Simulation summary

Formula, Space group, System, Method, Remark, Result
ZnAg2SiS4, Fmm2, -, HSE06 hybrid DFT, -, volume 21 A^3/atom
Cs2MoOCl5, I4mm, "(1 0 0) face, 10.7 Å thin film", MACE-MPA-0 (machine-learned potential), -, specific surface energy 0.1 J m⁻²
BaO6Cl2, Fdd2, "(010) surface, 13.3 Å film", r2SCAN meta-GGA, -, ionization potential (IP) 7.4 eV
In3Se, R-3m, "(11-20) face, 9.8 Å thin film", PET-MAD-S 1.6 (machine-learned potential), -, specific surface energy 0.4 J m⁻²
KLaTi2O6, P4/mmm, "N substituting for O (site 2 of 3), doped with 16.7% nitrogen", DFT-LDA, -, theoretical largest Eg near the Fermi energy 0.652 eV; theoretical HOMO-LUMO gap 0.000 eV
Pb2O3, Pnma, "(0 0 1) face, 11.7 Å thin film", HISS, "doubtful: the cells may differ in a second way, such as a distortion that only some of them made, so their differences needn't come from the stated change", theoretical band gap Eg 2.5 eV
Ag2GeSiS4, Pmn21, "(0 1 0) face, 12.8 Å thin film", DFT-LDA, doubtful: it includes the strain energy of another functional's geometry, specific surface energy 0.3 J m⁻²
Sr3Mg2Al4, C2/m, "(0 1 0) face, 4.8 Å thin film", optB88-vdW, -, work function φ 2.5 eV